Calculated properties

We ran optB88-vdW on Sr2ZnIn3 (Cm) (remark: doubtful: it includes the strain energy of another functional's geometry) and found that its formation energy is -0.5 eV per atom.

When K2ThI6 (P-31m) is calculated with MS-B86bl (remark: doubtful: it includes the strain energy of another functional's geometry), the formation energy is -1.4 eV per atom.

We ran SevenNet-l3i5 (machine-learned potential) on Pt8Ag (I4/mmm) and found that its formation energy is 0.0 eV per atom.

We ran DFT-PBEsol on AlInGa4P2Sb4 (Cm) and found that its formation energy is -0.1 eV per atom.

We ran r²SCAN+rVV10 on SnVS3Se (P3m1) and found that its formation energy is -0.7 eV per atom.

When LaTaNbAu2 (I-4m2) is calculated with optB88-vdW, the formation energy is -0.1 eV per atom.

In the lab, NbGe2 (P6222) shows a formation enthalpy of -20.8 kcal/mol, or -0.301 eV/atom (298 K). When NbGe2 (Fddd) is calculated with DFT-PBEsol, the formation energy is -0.4 eV per atom.

We ran DFT-HSE06 on HfTi2In (Pmmm) and found that its formation energy is -0.1 eV per atom.

When Ca3LaFe4C4 (I4mm) is calculated with MACE-MPA-0 (machine-learned potential), the formation energy is -0.2 eV per atom.

We ran BEEF-vdW on BaMg4La (F-43m) and found that its formation energy is -0.1 eV per atom.

When LiZrIrSn (F-43m) is calculated with mBEEF, the formation energy is -0.9 eV per atom.

When CdLaSn (P6_3/mmc) is calculated with SevenNet-0 (machine-learned potential), the formation energy is -0.6 eV per atom.

We ran DFT-HSE06 on NaZnP (P6_3/mmc) (remark: doubtful: it includes the strain energy of another functional's geometry) and found that its formation energy is -0.5 eV per atom.

When Zn2GaNO2 (Cmc2_1) is calculated with MACE-MPA-0 (machine-learned potential), the formation energy is -1.2 eV per atom.

When HfPt3S6Se2 (P3m1) is calculated with MACE-MPA-0+D3(BJ) (machine-learned potential), the formation energy is -0.7 eV per atom.

When ordered ZnS0.5Te0.5 (P-4m2) is calculated with r²SCAN-L, the formation energy is -0.7 eV per atom.

When Zr2TiMo3N6 (P312) is calculated with optB86b-vdW, the formation energy is -1.1 eV per atom.

When ordered BeZnS0.5Te1.5 (Pmm2) is calculated with AM05 (remark: doubtful: it includes the strain energy of another functional's geometry), the formation energy is -0.4 eV per atom.

We ran r²SCAN+rVV10+SOC on Na2BiInS4 (P2/m) and found that its formation energy is -1.0 eV per atom.

We ran BEEF-vdW on YHfIr2Al (I-4m2) and found that its formation energy is -0.9 eV per atom.

We ran r²SCAN+D3(BJ)-ATM on BaAlGaSiSe6 (P1) (remark: doubtful: it includes the strain energy of another functional's geometry) and found that its formation energy is -1.1 eV per atom.

When BaBi2O6 (P-31m) is calculated with DFT-HSE06, the formation energy is -1.4 eV per atom.

We ran DFT-HSE06 on NiAgTe (F-43m) (remark: doubtful: it includes the strain energy of another functional's geometry) and found that its formation energy is -0.1 eV per atom.

When BaCdCuAs2 (I-4m2) is calculated with DFT-r2SCAN, the formation energy is -0.6 eV per atom.